Within MACE-MPA-0 (machine-learned potential), the (11-20) ordered GaP0.5As0.5 surface (P3m1) (3.9 Å thick film) is found to have an E_surf of 0.6 J m⁻². Within DFT-PBE, the (11-20) surface of Cd3HgSeTe3 (R3m) (4.5 Å film) (remark: doubtful: it includes the strain energy of another functional's geometry) is found to have an E_surf of 0.2 J m⁻². the (010) TiSi surface (Cmmm) (12.5 Å thick film) was studied in PET-OMat-S (machine-learned potential), where its E_surf equals 1.0 J m⁻². Within DFT (LDA), the (010) Si2CGe surface (Cm) (3.4 Å thick film) (remark: doubtful: it includes the strain energy of another functional's geometry) is found to have an E_surf of 1.0 J m⁻². Within PBEsol+D3(BJ), the (11-20) surface of wurtzite GaP (P63mc) (5.7 Å film) is found to have an E_surf of 1.1 J m⁻². Experimentally, GaP (zinc-blende, F-43m) has a surface energy of 1.9 J/m² ((110) face). Within DFT-PBE, the (110) Li3PS2Se2 surface (Fmm2) (8.7 Å thick film) is found to have an E_surf of 0.2 J m⁻². the (101) InKTe2 surface (I4/mcm) (5.7 Å thick film) was studied in DFT-PBE, where its E_surf equals 0.1 J m⁻². The (010) surface of GeSc2Se2Te2 (Imm2) (8.7 Å film) was studied in DFT-PBE, where its E_surf equals 0.2 J m⁻².